Task: estimate the PBE result for Ni2 Ru1 Si6 (P-3m1, trigonal) (sheared by +3% between the [11-20] and [1-100] axes).
Answer: average nearest-neighbor distance ⟨dNN⟩ 2.365 Å, shortest bond length from Si to its first coordination sphere 2.338 Å and d_max from Si to its first coordination shell 2.951 Å

Task: estimate the r²SCAN result for Al3 N1 P2 (I-4m2, tetragonal).
Answer: bulk modulus K 115 GPa

In the lab, Fe (Fm-3m) shows a C11 of 154 GPa (γ (fcc), single crystal, 1428 K, adiabatic, approximate) and a C12 of 122 GPa (fcc, 1428 K). In the lab, Fe (Im-3m) shows a longitudinal speed of sound of 5.92 km/s (acoustic wave velocities). In the lab, Fe (bcc, Im-3m) shows a Poisson's ratio of 0.291.
Task: estimate the PBE result for fcc Fe (remark: not the ground state; doubtful).
Answer: electronic density of states near the Fermi level (within about 0.2 eV) 1.482 states/eV per atom, elastic tensor component C11 337.8 GPa, elastic tensor component C12 148.7 GPa, Hill-averaged Poisson ratio 0.228 and longitudinal wave velocity of the polycrystalline aggregate 6.738 km/s

Q: What does PBE give for a sheet of SnSSe?
A: The electron affinity is 5.1 eV.

Task: estimate the PBE result for Ga2 Ni1 Pt1 (P4/mmm, tetragonal).
Answer: electronic density of states near the Fermi level (within about 0.2 eV) 0.452 states/eV per atom

Q: What does LDA give for an isolated sheet of In1 S1 (in-plane uniaxial ε = -1.5%, ⊥ shortest lattice translation)?
A: The electron band mass is 0.23 m₀.

Task: estimate the rVV10 result for corundum-type Ti2O3 (remark: doubtful).
Answer: electronic density of states near the Fermi level (within about 0.2 eV) 0.446 states/eV per atom

Q: What does PET-OMAD-S (machine-learned potential) give for C1 Hf3 N2 (P21/m, monoclinic) ((001) plane strained biaxially by +1%)?
A: The volume is 12 A^3/atom.